Relaxed structures from a DFT study of interstitial C at the 90° Shockley partial in Ge (Fd-3m)

They can include metastable forms and reference structures, such as a clean host or a free molecule. Learned potentials proposed many of the starting structures, and made any amorphous part.

The defect in the dipole's cell (CGe576), relaxed in r2SCAN:
577
Lattice="19.6782 -19.7375 0.0104 21.9969 19.7375 -0.0297 0 0 16.0607" pbc="T T T"
Ge 20.516 -16.853 0.016
Ge 22.796 -16.019 0.014
Ge 22.701 -13.562 0.008
Ge 18.075 -12.723 0.009
Ge 24.978 -12.698 0.005
Ge 11.016 -10.305 0.008
Ge 18.031 -10.257 0.006
Ge 24.943 -10.258 0.001
Ge 20.35 -9.442 0.006
Ge 20.372 -6.981 0.008
Ge 8.611 -6.154 0.007
Ge 15.729 -6.154 0
Ge 22.694 -6.16 0.003
Ge 29.55 -6.231 0.001
Ge 29.605 -3.808 -0.011
Ge 8.525 -3.675 -0.002
Ge 15.828 -3.684 0.002
Ge 22.794 -3.7 0.006
Ge 36.233 -3.679 0.038
Ge 3.824 -2.885 0.023
Ge 18.199 -2.872 0.002
Ge 25.119 -2.869 -0.005
Ge 18.519 -0.418 0.01
Ge 38.214 -0.41 0.024
Ge 1.133 0.417 0.042
Ge 20.855 0.422 -0.006
Ge 7.681 2.917 -0.004
Ge 21.161 2.874 0.002
Ge 14.363 3.025 0.017
Ge 30.741 3.411 -0.009
Ge 23.516 3.693 0.001
Ge 16.663 3.778 0.004
Ge 30.714 5.966 0.009
Ge 16.722 6.216 0.006
Ge 23.621 6.156 -0.002
Ge 25.97 6.948 0
Ge 33.023 6.926 -0.024
Ge 19.027 7.023 -0.001
Ge 25.991 9.421 -0.004
Ge 12.155 9.47 -0.014
Ge 19.041 9.473 0.004
Ge 28.328 10.228 0.005
Ge 14.444 10.297 0.025
Ge 21.348 10.29 -0.006
Ge 21.305 12.749 -0.004
Ge 28.294 12.714 -0.006
Ge 16.671 13.597 0.018
Ge 23.615 13.561 -0.009
Ge 23.515 16.023 -0.007
Ge 18.842 16.866 0.009
Ge 31.806 -2.787 0.065
Ge 3.498 -0.418 0.087
Ge 31.488 -0.275 0.109
Ge 7.952 0.447 0.074
Ge 14.398 12.74 0.054
Ge 13.922 0.648 0.275
Ge 11.604 0.653 1.306
C 32.57 0.41 1.753
Ge 11.048 3.006 1.842
Ge 12.195 -6.087 1.941
Ge 12.229 -3.58 1.875
Ge 34.508 -0.285 1.93
Ge 24.32 0.394 1.95
Ge 32.153 2.478 1.903
Ge 8.722 7.072 1.937
Ge 17.061 -16.832 2.02
Ge 19.356 -16.006 2.024
Ge 19.247 -13.549 2.017
Ge 26.131 -13.526 1.998
Ge 14.555 -12.76 2.014
Ge 21.548 -12.729 2.014
Ge 14.523 -10.275 2.006
Ge 21.504 -10.273 2.011
Ge 28.377 -10.242 1.981
Ge 9.845 -9.453 2.017
Ge 30.689 -9.482 2.003
Ge 16.856 -9.446 2.017
Ge 23.805 -9.444 2.011
Ge 30.664 -7.061 2.006
Ge 16.877 -6.971 2.021
Ge 23.821 -6.995 2.011
Ge 9.843 -6.939 2.008
Ge 19.219 -6.161 2.017
Ge 26.129 -6.188 2.001
Ge 5.032 -3.7 2.034
Ge 19.318 -3.695 2.022
Ge 26.197 -3.74 2.001
Ge 28.524 -3.016 2.015
Ge 21.664 -2.871 2.01
Ge 7.352 -2.832 2.043
Ge 14.672 -2.814 1.987
Ge 35.04 -2.773 2.025
Ge 28.941 -0.585 1.974
Ge 21.95 -0.417 2.003
Ge 17.486 0.431 2.038
Ge 39.356 0.441 1.995
Ge 24.676 2.843 1.994
Ge 4.274 2.885 2.015
Ge 17.722 2.89 2.014
Ge 27.093 3.593 1.979
Ge 34.376 3.629 1.99
Ge 20.045 3.714 2.009
Ge 6.517 3.769 1.98
Ge 13.276 3.905 1.997
Ge 27.155 6.081 1.989
Ge 34.221 6.111 1.985
Ge 20.149 6.173 2.005
Ge 13.302 6.311 2.009
Ge 29.531 6.843 2.005
Ge 22.472 6.994 2.001
Ge 15.607 7.056 2.011
Ge 29.528 9.371 2.001
Ge 15.602 9.488 2.019
Ge 22.5 9.457 2.001
Ge 17.892 10.31 2.006
Ge 24.826 10.268 1.997
Ge 24.794 12.738 1.999
Ge 17.841 12.76 2.005
Ge 20.136 13.574 2.001
Ge 27.117 13.565 1.998
Ge 20.029 16.027 1.996
Ge 22.316 16.852 1.994
Ge 22.006 19.315 2.003
Ge 32.916 -6.17 2.075
Ge 32.826 -3.711 2.083
Ge 15.174 -0.381 2.084
Ge 4.672 0.432 2.092
Ge 7.087 -0.359 2.199
Ge 31.153 -0.061 3.002
Ge 11.741 -0.356 3.609
Ge 11.126 -2.766 3.909
Ge 27.693 0.302 3.909
Ge 35.822 0.433 3.912
Ge 9.894 3.857 3.863
Ge 9.879 6.282 3.921
Ge 20.524 -16.848 4.032
Ge 22.802 -16.01 4.032
Ge 15.761 -13.553 4.024
Ge 22.698 -13.559 4.023
Ge 18.075 -12.731 4.026
Ge 24.985 -12.729 4.017
Ge 11.009 -10.32 4.021
Ge 18.033 -10.268 4.021
Ge 24.938 -10.285 4.016
Ge 20.35 -9.452 4.02
Ge 27.23 -9.468 3.999
Ge 13.338 -9.435 4.006
Ge 20.372 -6.992 4.019
Ge 27.219 -7.041 4.013
Ge 13.346 -6.928 3.984
Ge 29.533 -6.319 4.024
Ge 22.689 -6.168 4.018
Ge 8.681 -6.067 4.025
Ge 15.708 -6.129 4.026
Ge 29.507 -3.913 4.05
Ge 22.782 -3.712 4.014
Ge 36.262 -3.678 3.988
Ge 15.778 -3.647 4.035
Ge 8.667 -3.542 4.021
Ge 3.794 -2.893 4.029
Ge 18.171 -2.859 4.03
Ge 25.103 -2.902 4.01
Ge 25.354 -0.452 3.979
Ge 3.473 -0.427 4.037
Ge 38.204 -0.407 3.967
Ge 1.143 0.424 4.015
Ge 20.852 0.422 4.037
Ge 28.226 2.72 4.003
Ge 14.298 2.914 3.98
Ge 21.168 2.876 4.012
Ge 35.57 2.886 4.028
Ge 7.63 3.017 4.014
Ge 30.761 3.283 3.982
Ge 16.609 3.724 4.015
Ge 23.524 3.694 3.994
Ge 37.875 3.725 4.009
Ge 30.714 5.904 3.991
Ge 16.699 6.18 4.014
Ge 23.631 6.161 3.999
Ge 33.017 6.902 3.998
Ge 19.009 7 4.008
Ge 25.984 6.955 3.985
Ge 12.165 7.08 4.013
Ge 26.01 9.438 3.994
Ge 12.153 9.5 4.018
Ge 19.03 9.455 4.005
Ge 14.452 10.295 4.021
Ge 21.337 10.277 4.007
Ge 28.353 10.259 3.993
Ge 14.417 12.731 4.036
Ge 21.296 12.736 4.004
Ge 28.342 12.766 3.996
Ge 16.685 13.598 3.999
Ge 23.603 13.551 4.002
Ge 23.494 16.01 3.998
Ge 18.864 16.871 3.994
Ge 18.484 -0.404 4.09
Ge 14.034 0.451 4.063
Ge 31.725 -2.993 4.206
Ge 8.055 0.627 4.3
Ge 31.125 -0.749 5.272
Ge 10.363 0.641 5.346
Ge 28.734 -0.697 5.873
Ge 10.93 2.984 5.871
Ge 17.055 -16.851 6.048
Ge 19.351 -16.021 6.045
Ge 19.24 -13.563 6.037
Ge 26.13 -13.511 6.039
Ge 14.569 -12.733 6.029
Ge 21.54 -12.742 6.035
Ge 14.532 -10.257 6.014
Ge 21.492 -10.287 6.032
Ge 28.386 -10.257 6.001
Ge 9.841 -9.459 6.026
Ge 23.792 -9.466 6.024
Ge 30.686 -9.463 6.037
Ge 16.864 -9.441 6.026
Ge 16.886 -6.973 6.023
Ge 23.795 -7.023 6.029
Ge 9.839 -6.949 6.029
Ge 19.226 -6.163 6.025
Ge 26.096 -6.23 6.026
Ge 12.187 -6.095 6.008
Ge 26.117 -3.802 6.037
Ge 5.014 -3.723 6.023
Ge 19.329 -3.701 6.025
Ge 12.213 -3.59 5.985
Ge 28.412 -3.084 6.045
Ge 21.674 -2.872 6.023
Ge 35.178 -2.902 6.038
Ge 7.314 -2.829 6.016
Ge 21.972 -0.419 6.027
Ge 34.938 -0.439 5.997
Ge 24.308 0.415 6
Ge 39.372 0.422 5.973
Ge 4.28 2.897 6.028
Ge 17.706 2.885 6.027
Ge 24.656 2.863 6.003
Ge 27.049 3.645 5.98
Ge 13.239 3.75 5.996
Ge 20.04 3.707 6.016
Ge 34.342 3.686 6.038
Ge 6.529 3.791 6.043
Ge 27.135 6.117 5.995
Ge 13.273 6.196 6.003
Ge 20.145 6.171 6.015
Ge 34.244 6.154 6.016
Ge 29.511 6.862 5.976
Ge 8.738 7.047 5.956
Ge 15.574 7.014 6.017
Ge 22.474 6.984 6.008
Ge 22.499 9.447 6.009
Ge 29.52 9.382 5.987
Ge 15.586 9.46 6.024
Ge 17.885 10.283 6.006
Ge 24.826 10.253 6.003
Ge 17.845 12.733 5.994
Ge 24.787 12.723 6.003
Ge 27.108 13.545 6
Ge 20.137 13.566 6.009
Ge 20.035 16.023 6.002
Ge 22.325 16.851 6.006
Ge 22.051 19.322 5.998
Ge 30.674 -7.043 6.051
Ge 32.967 -6.252 6.076
Ge 32.96 -3.824 6.144
Ge 14.624 -2.812 6.068
Ge 6.806 -0.388 6.125
Ge 4.504 0.428 6.067
Ge 17.312 0.439 6.099
Ge 32.027 2.778 6.121
Ge 14.888 -0.342 6.204
Ge 32.721 0.426 6.607
Ge 10.226 -0.39 7.624
Ge 10.844 -2.804 7.917
Ge 27.825 0.348 7.916
Ge 9.896 3.841 7.911
Ge 22.806 -16.017 8.047
Ge 15.749 -13.558 8.043
Ge 22.708 -13.559 8.041
Ge 18.066 -12.732 8.044
Ge 24.984 -12.693 8.038
Ge 11.01 -10.298 8.042
Ge 18.024 -10.266 8.04
Ge 24.95 -10.252 8.035
Ge 13.346 -9.452 8.022
Ge 20.344 -9.448 8.038
Ge 27.251 -9.436 8.011
Ge 13.374 -6.964 8
Ge 20.364 -6.986 8.04
Ge 27.263 -6.997 8.029
Ge 8.608 -6.152 8.033
Ge 15.727 -6.155 8.032
Ge 22.685 -6.165 8.037
Ge 36.324 -3.785 8.022
Ge 8.521 -3.674 8.027
Ge 15.826 -3.684 8.034
Ge 22.773 -3.703 8.043
Ge 3.825 -2.891 8.048
Ge 18.196 -2.871 8.034
Ge 25.098 -2.885 8.04
Ge 18.519 -0.417 8.04
Ge 25.438 -0.435 7.981
Ge 38.357 -0.427 8.013
Ge 20.856 0.425 8.022
Ge 36.051 0.379 7.989
Ge 28.201 2.803 7.982
Ge 35.551 2.824 8.042
Ge 7.68 2.914 8.025
Ge 21.161 2.879 8.026
Ge 14.364 3.025 8.045
Ge 30.623 3.574 8.028
Ge 23.517 3.697 8.017
Ge 37.851 3.715 8.03
Ge 16.664 3.782 8.031
Ge 30.658 6.072 8.017
Ge 16.721 6.222 8.029
Ge 23.62 6.159 8.019
Ge 9.87 6.263 7.965
Ge 33.004 6.935 8.015
Ge 12.169 7.038 8.007
Ge 19.028 7.025 8.022
Ge 25.97 6.951 8.011
Ge 25.988 9.424 8.014
Ge 12.16 9.458 8.016
Ge 19.04 9.477 8.021
Ge 28.329 10.221 8.004
Ge 14.456 10.264 8.042
Ge 21.35 10.285 8.019
Ge 21.307 12.743 8.018
Ge 28.293 12.71 8.007
Ge 16.717 13.52 8.016
Ge 23.617 13.556 8.015
Ge 23.514 16.017 8.014
Ge 18.897 16.842 8.022
Ge 20.53 -16.854 8.05
Ge 29.573 -6.201 8.055
Ge 29.606 -3.758 8.068
Ge 3.51 -0.422 8.114
Ge 1.153 0.416 8.07
Ge 7.945 0.444 8.105
Ge 14.431 12.697 8.074
Ge 31.919 -2.971 8.182
Ge 13.923 0.648 8.304
Ge 32.535 -0.656 8.803
Ge 11.605 0.651 9.335
Ge 34.824 -0.63 9.837
Ge 12.229 -3.574 9.905
Ge 11.049 3.005 9.872
Ge 19.25 -13.553 10.047
Ge 26.131 -13.531 10.03
Ge 14.514 -12.791 10.045
Ge 21.549 -12.729 10.044
Ge 14.505 -10.294 10.038
Ge 21.506 -10.272 10.041
Ge 28.377 -10.253 10.014
Ge 16.842 -9.459 10.049
Ge 30.69 -9.501 10.032
Ge 9.839 -9.435 10.047
Ge 23.807 -9.439 10.043
Ge 30.678 -7.086 10.042
Ge 23.825 -6.988 10.042
Ge 9.841 -6.927 10.037
Ge 19.212 -6.165 10.049
Ge 26.133 -6.173 10.035
Ge 12.194 -6.08 9.971
Ge 26.215 -3.722 10.038
Ge 21.654 -2.87 10.048
Ge 14.672 -2.809 10.018
Ge 28.755 -0.466 9.991
Ge 21.946 -0.414 10.036
Ge 24.311 0.41 10.001
Ge 39.405 0.428 10.029
Ge 4.277 2.881 10.047
Ge 17.726 2.897 10.044
Ge 24.657 2.86 10.025
Ge 34.185 3.529 10.022
Ge 27.055 3.639 10.019
Ge 20.051 3.72 10.04
Ge 6.519 3.764 10.012
Ge 13.278 3.901 10.026
Ge 27.134 6.119 10.021
Ge 34.17 6.053 10.015
Ge 20.149 6.181 10.036
Ge 13.305 6.306 10.039
Ge 29.494 6.922 10.038
Ge 22.477 6.993 10.032
Ge 8.721 7.064 9.968
Ge 15.61 7.051 10.042
Ge 29.51 9.42 10.026
Ge 22.499 9.457 10.033
Ge 17.903 10.292 10.038
Ge 24.828 10.264 10.027
Ge 17.861 12.734 10.041
Ge 24.79 12.734 10.03
Ge 20.15 13.559 10.033
Ge 27.117 13.552 10.026
Ge 20.05 16.009 10.03
Ge 22.331 16.843 10.026
Ge 22.04 19.309 10.036
Ge 17.075 -16.848 10.051
Ge 19.364 -16.01 10.054
Ge 16.869 -6.979 10.052
Ge 32.966 -6.293 10.121
Ge 5.027 -3.709 10.064
Ge 19.31 -3.697 10.055
Ge 35.222 -3.026 10.054
Ge 28.528 -2.926 10.073
Ge 7.347 -2.836 10.074
Ge 15.177 -0.377 10.114
Ge 4.664 0.426 10.13
Ge 17.491 0.437 10.07
Ge 31.713 2.763 10.093
Ge 15.608 9.48 10.053
Ge 32.959 -3.879 10.172
Ge 7.08 -0.363 10.233
Ge 31.035 0.371 10.364
Ge 11.742 -0.355 11.639
Ge 11.125 -2.764 11.94
Ge 35.836 0.372 11.894
Ge 9.894 3.852 11.894
Ge 15.747 -13.573 12.043
Ge 18.064 -12.742 12.05
Ge 24.984 -12.73 12.046
Ge 11.011 -10.298 12.047
Ge 18.028 -10.276 12.049
Ge 24.939 -10.286 12.045
Ge 20.347 -9.454 12.048
Ge 27.229 -9.467 12.027
Ge 13.338 -9.423 12.034
Ge 20.372 -6.993 12.048
Ge 27.224 -7.041 12.039
Ge 13.349 -6.919 12.013
Ge 29.532 -6.31 12.038
Ge 22.69 -6.162 12.047
Ge 22.788 -3.704 12.044
Ge 25.109 -2.882 12.04
Ge 25.357 -0.427 12.034
Ge 38.218 -0.426 11.976
Ge 27.684 0.362 12.012
Ge 35.521 2.839 11.997
Ge 14.301 2.915 12.012
Ge 21.172 2.88 12.049
Ge 7.63 3.012 12.046
Ge 16.612 3.727 12.049
Ge 23.529 3.696 12.043
Ge 37.838 3.698 12.009
Ge 23.63 6.163 12.04
Ge 9.879 6.275 11.952
Ge 33.007 6.934 12.026
Ge 19.01 7.004 12.048
Ge 25.983 6.962 12.037
Ge 12.166 7.07 12.043
Ge 26.007 9.443 12.036
Ge 12.156 9.486 12.048
Ge 21.339 10.276 12.045
Ge 28.35 10.265 12.043
Ge 21.294 12.735 12.048
Ge 28.339 12.768 12.036
Ge 23.603 13.547 12.04
Ge 23.49 16.007 12.041
Ge 18.896 16.854 12.036
Ge 20.53 -16.853 12.062
Ge 22.806 -16.013 12.061
Ge 22.699 -13.561 12.053
Ge 8.679 -6.064 12.059
Ge 15.709 -6.124 12.057
Ge 29.558 -3.907 12.053
Ge 36.329 -3.768 12.086
Ge 15.78 -3.642 12.066
Ge 8.664 -3.54 12.053
Ge 3.793 -2.901 12.067
Ge 18.172 -2.854 12.063
Ge 3.464 -0.433 12.083
Ge 18.491 -0.399 12.123
Ge 1.13 0.416 12.07
Ge 20.863 0.425 12.078
Ge 14.036 0.452 12.094
Ge 28.178 2.8 12.055
Ge 30.611 3.603 12.107
Ge 30.652 6.09 12.073
Ge 16.7 6.184 12.051
Ge 19.028 9.461 12.053
Ge 14.462 10.262 12.072
Ge 14.438 12.685 12.109
Ge 16.712 13.533 12.061
Ge 31.791 -3.012 12.161
Ge 8.053 0.622 12.334
Ge 31.243 -0.652 12.58
Ge 10.363 0.64 13.377
Ge 28.987 -0.657 13.809
Ge 10.93 2.982 13.903
Ge 14.575 -12.724 14.047
Ge 28.384 -10.26 14.028
Ge 14.537 -10.25 14.038
Ge 26.111 -6.199 14.045
Ge 12.188 -6.091 14.038
Ge 26.168 -3.76 14.049
Ge 12.214 -3.587 14.015
Ge 28.473 -3.029 14.035
Ge 34.914 -0.447 13.974
Ge 39.295 0.411 14.035
Ge 32.037 2.802 14.013
Ge 13.239 3.749 14.029
Ge 34.339 3.706 14.016
Ge 13.272 6.196 14.038
Ge 34.255 6.168 14.023
Ge 8.736 7.046 13.985
Ge 22.474 6.984 14.048
Ge 22.499 9.448 14.049
Ge 24.826 10.254 14.046
Ge 24.787 12.723 14.043
Ge 27.108 13.544 14.042
Ge 17.046 -16.854 14.051
Ge 19.344 -16.025 14.061
Ge 19.237 -13.564 14.061
Ge 26.129 -13.514 14.068
Ge 21.539 -12.74 14.061
Ge 21.495 -10.282 14.059
Ge 9.842 -9.453 14.062
Ge 23.797 -9.456 14.051
Ge 30.685 -9.466 14.059
Ge 16.868 -9.436 14.053
Ge 16.891 -6.968 14.051
Ge 23.809 -7.008 14.054
Ge 30.672 -7.049 14.064
Ge 9.842 -6.946 14.061
Ge 19.231 -6.159 14.055
Ge 32.952 -6.221 14.109
Ge 5.014 -3.724 14.062
Ge 19.335 -3.697 14.055
Ge 21.681 -2.868 14.055
Ge 35.136 -2.906 14.05
Ge 7.313 -2.83 14.051
Ge 14.625 -2.81 14.099
Ge 21.989 -0.416 14.071
Ge 4.503 0.427 14.103
Ge 17.314 0.44 14.13
Ge 24.332 0.409 14.072
Ge 4.279 2.896 14.06
Ge 17.708 2.885 14.06
Ge 24.66 2.86 14.059
Ge 27.05 3.648 14.066
Ge 20.042 3.708 14.053
Ge 6.528 3.789 14.073
Ge 27.135 6.122 14.056
Ge 20.146 6.171 14.053
Ge 29.501 6.903 14.09
Ge 15.575 7.011 14.062
Ge 29.514 9.407 14.062
Ge 15.586 9.456 14.082
Ge 17.882 10.287 14.066
Ge 17.839 12.74 14.081
Ge 20.131 13.572 14.057
Ge 20.027 16.031 14.064
Ge 22.318 16.853 14.055
Ge 22.001 19.319 14.051
Ge 32.899 -3.793 14.172
Ge 6.806 -0.39 14.162
Ge 14.889 -0.341 14.235
Ge 32.66 0.414 14.162
Ge 10.23 -0.391 15.655
Ge 10.846 -2.805 15.948
Ge 28.013 0.285 15.924
Ge 9.896 3.845 15.942
Ge 13.351 -9.453 16.05
Ge 27.241 -9.444 16.035
Ge 13.376 -6.965 16.028
Ge 27.246 -7.01 16.049
Ge 25.536 -0.432 16.03
Ge 35.862 0.426 16.041
Ge 28.279 2.752 16.026
Ge 35.579 2.886 16.011
Ge 37.878 3.734 16.03
Ge 9.87 6.268 15.995
Ge 12.167 7.047 16.039
Ge 15.76 -13.543 16.062
